Task: estimate the HSE06 on r2SCAN geometries result for an O atom (bonded to 2 In and 1 Ga; 3.41 Å from the defect) at two interstitial H from a split H2 (charge 0; as one H on metal and a hydroxyl; the metals nearest to either H are In at 1.9 Å, In at 2.4 Å, Ga at 2.4 Å, In at 2.5 Å and In at 2.9 Å) in amorphous In-Ga-O with In:Ga = 3:1 (remark: such values missed their lab check; a learned potential made the glass).
Answer: NQCC C_Q for ¹⁷O 5.21 MHz